Formula	Space group	Case	Method	Remark	Net moment [μB/atom]
Al2V2O7	C2/c	(001) surface, 14.5 Å film	r2SCAN+D3(BJ)-ATM	-	0.18
Ta2VO6 (11-20)	P-31m	5.2 Å film	HSE12s	-	0.33
ordered CrSn1.5Si0.5	C2	-	TASK	not the ground state	1.11
Mn2SnS6	C2/m	sheet, 1 layer	r2SCAN+rVV10	-	0.67
ilmenite nickel titanate (11-20)	R-3	10.0 Å film	HSE06	not the ground state	0.40
Ni4Au2Cu3	C2/m	-	HSE06	-	0.42
Mo4CoGaS8	F-43m	-	HSE06	-	0.14
Pr2Fe2O3Se2 (100)	I4/mmm	3.9 Å film	PBEsol	-	1.24
VMo2 (001)	I4/mmm	4.6 Å film	LDA	-	0.00
Co2Al5 (11-20)	R-3m	5.5 Å film	PBEsol	-	0.23
FeCoPt (110)	I4mm	9.5 Å film	HSE06	-	1.92
Ti4Ir2Co4NiPtAl4	I-42m	-	PBEsol	-	0.18
U2AsN2	P-3m1	(11-20) surface, 7.6 Å film	optB86b-vdW+SOC	doubtful: the cells may be in different spin or electronic states, so their differences needn't come from the stated change	0.38
OsO2Cl2	I4/mmm	sheet, 3 layers	rVV10	doubtful: the cells may be in different spin or electronic states, so their differences needn't come from the stated change	0.00
MgCr5Se8	F-43m	-	optB88-vdW	-	1.14
vanadium dioxide (100)	Cmcm	8.4 Å film	HSE06	-	0.33
Co2NiAl	R3m	(11-20) surface, 3.8 Å film	PBEsol	-	0.81
Ta2MoMn	P4/mmm	(110) surface, 4.4 Å film	HSEsol	-	0.75
Co2PtNiAl2	P4mm	-	vdW-DF2	-	0.22
V2MnPd8 (100)	C2/m	13.2 Å film	r2SCAN+rVV10	-	0.81
UIr2Si2 (100)	P4/nmm	8.1 Å film	rVV10	not the ground state	0.34
KRbCoF6	F-43m	-	HSE06	doubtful: the run may have ended in a false, metastable or unconverged electronic or spin state	0.11
BaOsCoO6	P312	-	r2SCAN	-	0.11
Y2FeC2	C2/m	-	PBEsol	-	0.12